Computed values

WC run on HfSn2GeO8 in P-1 (remark: doubtful: it includes the strain energy of another functional's geometry) finished: formation energy referenced to the C2/m phases of HfSn3O8 and HfGe3O8 = 12.93 meV atom⁻¹